DFT results

## CsVMnAs2 (space group Cccm)
r2SCAN+rVV10 results
total magnetic moment per atom: 0.0 μB per atom

## Rh2TiAl (space group P63/mmc)
r²SCAN results
total magnetic moment per atom: 0.0 μB per atom